Calculated properties

- third intermediate in the aqueous cleavage of the Si-N bond of Si(OH)3-NH2 (a cluster model of silicon nitride) by F⁻, 2 further explicit waters, etchant at 1 mol/L, associative path; at this point: adduct: ωB97M-V/SMD//B3LYP-D4 Si-N Wiberg bond order (bond to the leaving group) 0.37, intrinsic atomic orbital charge on the central Si 1.86 e, intrinsic atomic orbital charge on the leaving N -0.77 e, Si-F Wiberg bond order (new bond) 0.48
- the first intermediate in the aqueous cleavage of the Si-N bond of Si(NH2)2F-NHSiH3 (a cluster model of silicon nitride) by HF2⁻, 6 further explicit waters, etchant at 1 mol/L, associative path; at this point: adduct: ωB97M-V/SMD//B3LYP-D4 Si-N Wiberg bond order (bond to the leaving group) 0.79, intrinsic atomic orbital charge on the central Si 1.85 e, intrinsic atomic orbital charge on the leaving N -1.18 e
- first intermediate in the aqueous cleavage of the Si-N bond of Si(OSiH3)2(NH2)-NHSiH3 (a cluster model of silicon oxynitride) by HF, 3 further explicit waters, etchant at 1 mol/L, associative path; at this point: adduct: ωB97M-V/SMD//B3LYP-D4 Si-N Wiberg bond order (bond to the leaving group) 0.80, intrinsic atomic orbital charge on the central Si 1.83 e, intrinsic atomic orbital charge on the leaving N -1.18 e, Si-F Wiberg bond order (new bond) 0.47
- second transition state in the aqueous cleavage of the Si-N bond of Si(OSiH3)3-NHSiH3 (a cluster model of silicon oxynitride) by HF2⁻, 3 further explicit waters, etchant at 1 mol/L, associative path; at this point: H transfer: ωB97M-V/SMD//B3LYP-D4 Si-N Wiberg bond order (bond to the leaving group) 0.61, intrinsic atomic orbital charge on the central Si 1.86 e, intrinsic atomic orbital charge on the leaving N -1.05 e
- intermediate in the aqueous cleavage of the Si-N bond of Si(NH2)2(OH)-NHSiH3 (a cluster model of silicon nitride) by OH⁻, 1 further explicit water, etchant at 1 mol/L, associative path; at this point: adduct: ωB97M-V/SMD//B3LYP-D4 Si-N Wiberg bond order (bond to the leaving group) 0.71, intrinsic atomic orbital charge on the central Si 1.74 e, intrinsic atomic orbital charge on the leaving N -1.18 e
- fifth transition state in the aqueous cleavage of the Si-N bond of Si(NH2)2F-NHSiH3 (a cluster model of silicon nitride) by HF, 3 further explicit waters, etchant at 1 mol/L, associative path; at this point: H transfer: ωB97M-V/SMD//B3LYP-D4 Si-N Wiberg bond order (bond to the leaving group) 0.41, intrinsic atomic orbital charge on the central Si 1.85 e, intrinsic atomic orbital charge on the leaving N -0.94 e
- first intermediate in the aqueous cleavage of the Si-N bond of Si(OH)3-NH2 (a cluster model of silicon nitride) by OH⁻ with N(CH3)4⁺, 3 further explicit waters, etchant at 1 mol/L, its parts already together, associative path; at this point: adduct: ωB97M-V/SMD//B3LYP-D4 Si-N Wiberg bond order (bond to the leaving group) 0.71, intrinsic atomic orbital charge on the central Si 1.82 e, intrinsic atomic orbital charge on the leaving N -1.01 e
- the second transition state in the aqueous cleavage of the Si-N bond of Si(OH)3-NHCH3 (a cluster model of SiCN) by OH⁻, 3 further explicit waters, etchant at 1 mol/L, associative path; at this point: H transfer: ωB97M-V/SMD//B3LYP-D4 Si-N Wiberg bond order (bond to the leaving group) 0.54, intrinsic atomic orbital charge on the central Si 1.83 e, intrinsic atomic orbital charge on the leaving N -0.75 e
- the first transition state in the aqueous cleavage of the Si-N bond of Si(NH2)3-NHSiH3 (a cluster model of silicon nitride) by H2F3⁻, 3 further explicit waters, etchant at 1 mol/L, associative path; at this point: Si-F forms: ωB97M-V/SMD//B3LYP-D4 Si-N Wiberg bond order (bond to the leaving group) 0.82, intrinsic atomic orbital charge on the central Si 1.75 e, intrinsic atomic orbital charge on the leaving N -1.17 e, Si-F Wiberg bond order (forming bond) 0.16
- silicon nitride cluster model SiF3-N(SiH3)2 in the second intermediate state of its NH3-facilitated Si–N hydrolysis in water, 3 further explicit waters, etchant at 1 mol/L, associative path; at this point: adduct: ωB97M-V/SMD//B3LYP-D4 Si-N Wiberg bond order (bond to the leaving group) 0.72, intrinsic atomic orbital charge on the central Si 1.95 e, intrinsic atomic orbital charge on the leaving N -1.33 e, Si-O Wiberg bond order (new bond) 0.66
- eighth transition state in the aqueous cleavage of the Si-N bond of Si(OSiH3)(NH2)2-NHSiH3 (a cluster model of silicon oxynitride) by water (helped by H3PO4), 3 further explicit waters, etchant at 1 mol/L, associative path; at this point: Si-N breaks: ωB97M-V/SMD//B3LYP-D4 Si-N Wiberg bond order (bond to the leaving group) 0.19, intrinsic atomic orbital charge on the central Si 1.82 e, intrinsic atomic orbital charge on the leaving N -0.98 e
- first transition state in the aqueous cleavage of the Si-N bond of Si(OH)2-NH in the ring Si(OH)2NH(SiH2NH)2 (a cluster model of silicon nitride) by HF2⁻, 3 further explicit waters, etchant at 1 mol/L, associative path; at this point: Si-F forms: ωB97M-V/SMD//B3LYP-D4 Si-N Wiberg bond order (bond to the leaving group) 0.56, intrinsic atomic orbital charge on the central Si 1.84 e, intrinsic atomic orbital charge on the leaving N -0.99 e, Si-F Wiberg bond order (forming bond) 0.21
- first transition state in the aqueous cleavage of the Si-N bond of Si(NH2)3-NH2 (a cluster model of silicon nitride) by water (helped by H2PO4⁻), 3 further explicit waters, etchant at 1 mol/L, associative path; at this point: Si-O forms: ωB97M-V/SMD//B3LYP-D4 Si-N Wiberg bond order (bond to the leaving group) 0.52, intrinsic atomic orbital charge on the central Si 1.73 e, intrinsic atomic orbital charge on the leaving N -0.78 e, Si-O Wiberg bond order (forming bond) 0.22
- the intermediate in the aqueous cleavage of the Si-N bond of Si(NHSiH3)3-NH2 (a cluster model of silicon nitride) by two HF, 3 further explicit waters, etchant at 1 mol/L, its parts already together, associative path; at this point: adduct: ωB97M-V/SMD//B3LYP-D4 Si-N Wiberg bond order (bond to the leaving group) 0.44, intrinsic atomic orbital charge on the central Si 1.75 e, intrinsic atomic orbital charge on the leaving N -0.77 e, Si-F Wiberg bond order (new bond) 0.43
- third transition state in the aqueous cleavage of the Si-N bond of Si(NH2)2(OH)-NHSiH3 (a cluster model of silicon nitride) by HF2⁻ with NH4⁺, 3 further explicit waters, etchant at 1 mol/L, its parts already together, associative path; at this point: Si-F forms: ωB97M-V/SMD//B3LYP-D4 Si-N Wiberg bond order (bond to the leaving group) 0.77, intrinsic atomic orbital charge on the central Si 1.83 e, intrinsic atomic orbital charge on the leaving N -1.16 e, Si-F Wiberg bond order (forming bond) 0.12
- third transition state in the aqueous cleavage of the Si-N bond of SiF3-N(SiH3)2 (a cluster model of silicon nitride) by F⁻ with NH4⁺, 3 further explicit waters, etchant at 1 mol/L, its parts already together, associative path; at this point: H transfer: ωB97M-V/SMD//B3LYP-D4 Si-N Wiberg bond order (bond to the leaving group) 0.52, intrinsic atomic orbital charge on the central Si 1.94 e, intrinsic atomic orbital charge on the leaving N -1.19 e
- transition state 2 of the aqueous Si(NH2)2(OH)-NHSiH3 + H2SO4 reaction (Si-N cleavage, silicon nitride cluster model), 3 further explicit waters, etchant at 1 mol/L, its parts already together, associative path; at this point: Si-O forms: ωB97M-V/SMD//B3LYP-D4 Si-N Wiberg bond order (bond to the leaving group) 0.76, intrinsic atomic orbital charge on the central Si 1.80 e, intrinsic atomic orbital charge on the leaving N -1.21 e, Si-O Wiberg bond order (forming bond) 0.04
- the third intermediate in the aqueous cleavage of the Si-N bond of SiF3-N(SiH3)2 (a cluster model of silicon nitride) by HF with acetic acid, 3 further explicit waters, etchant at 1 mol/L, its parts already together, associative path; at this point: adduct: ωB97M-V/SMD//B3LYP-D4 Si-N Wiberg bond order (bond to the leaving group) 0.41, intrinsic atomic orbital charge on the central Si 1.97 e, intrinsic atomic orbital charge on the leaving N -1.10 e, Si-O Wiberg bond order (new bond) 0.43
- fifth transition state in the aqueous cleavage of the Si-N bond of SiH(NH2)2-NHSiH3 (a cluster model of hydrogen-rich nitride or polysilazane) by water (helped by H3PO4), 3 further explicit waters, etchant at 1 mol/L, associative path; at this point: Si-O breaks: ωB97M-V/SMD//B3LYP-D4 Si-N Wiberg bond order (bond to the leaving group) 0.69, intrinsic atomic orbital charge on the central Si 1.50 e, intrinsic atomic orbital charge on the leaving N -1.20 e
- third transition state in the aqueous cleavage of the Si-N bond of Si(NH2)2(OH)-NHSiH3 (a cluster model of silicon nitride) by acid hydrolysis with H3O⁺, 3 further explicit waters, etchant at 1 mol/L, associative path; at this point: Si-O forms: ωB97M-V/SMD//B3LYP-D4 Si-N Wiberg bond order (bond to the leaving group) 0.71, intrinsic atomic orbital charge on the central Si 1.77 e, intrinsic atomic orbital charge on the leaving N -1.20 e, Si-O Wiberg bond order (forming bond) 0.17
- second transition state for Si–N bond cleavage in Si(OH)3-N(CH3)2 (SiCN cluster model) by H3PO4 in aqueous solution, 3 further explicit waters, etchant at 1 mol/L, associative path; at this point: Si-N breaks: ωB97M-V/SMD//B3LYP-D4 Si-N Wiberg bond order (bond to the leaving group) 0.11, intrinsic atomic orbital charge on the central Si 1.92 e, intrinsic atomic orbital charge on the leaving N -0.52 e
- TS3 for Si–N cleavage in Si(OH)3-NHSiH3 (Si3N4 cluster model) by HF2⁻ in water, 3 further explicit waters, etchant at 1 mol/L, associative path; at this point: Si-N breaks: ωB97M-V/SMD//B3LYP-D4 Si-N Wiberg bond order (bond to the leaving group) 0.09, intrinsic atomic orbital charge on the central Si 1.97 e, intrinsic atomic orbital charge on the leaving N -1.01 e
- the third transition state in the aqueous cleavage of the Si-N bond of Si(NH2)2F-NHSiH3 (a cluster model of silicon nitride) by water, 3 further explicit waters, in pure water, associative path; at this point: H transfer: ωB97M-V/SMD//B3LYP-D4 Si-N Wiberg bond order (bond to the leaving group) 0.54, intrinsic atomic orbital charge on the central Si 1.81 e, intrinsic atomic orbital charge on the leaving N -1.04 e
- second TS on the Si-N cleavage pathway for the reaction between OH⁻ and the silicon nitride model cluster Si(NH2)2(OH)-N(SiH3)2 (solvent: water), 3 further explicit waters, etchant at 1 mol/L, associative path; at this point: Si-N breaks: ωB97M-V/SMD//B3LYP-D4 Si-N Wiberg bond order (bond to the leaving group) 0.23, intrinsic atomic orbital charge on the central Si 1.78 e, intrinsic atomic orbital charge on the leaving N -1.35 e